Computed values

[r2SCAN+rVV10] a free-standing (011) film of 4 cation layers cut from polar orthorhombic (Pca21) Hf0.5Zr0.5O2, polar axis c, Hf and Zr in alternate planes, bare (remark: not checked against measurements; it may have no barrier to the lower form; only metastable): distance between cation planes 1 and 2, counting from the positively polarised side = 1.609 angstrom, distance between cation planes 2 and 3, counting from the positively polarised side = 2.016 angstrom, distance between cation planes 3 and 4, counting from the positively polarised side = 1.468 angstrom
[r2SCAN+rVV10] free-standing (010) slab of polar orthorhombic (Pca21) HfO2 with 6 cation layers, bulk P ∥ c, clean slab (remark: not checked against measurements): separation of cation layers 1 and 2 (layer 1 outermost, mean of the two faces) = 2.248 angstrom, separation of cation layers 2 and 3 (layer 1 outermost, mean of the two faces) = 2.692 angstrom, separation of cation layers 3 and 4 (layer 1 outermost, mean of the two faces) = 2.312 angstrom